DFT results

Q: What does r2SCAN+SOC give for substitutional germanium on the aluminum site (Ge_Al) in tetragonal Ag2ZnAlTe4 [I-4, #82] (1 in 4) (remark: doubtful: it includes the strain energy of another functional's geometry)?
A: The energy of substitution is 0.89 eV.

Q: What does r2SCAN+rVV10 give for substitutional arsenic on the sulfur site (As_S) in trigonal Zr3SSe4Te [P3m1, #156] (1 in 4)?
A: The energy of substitution is 2.22 eV.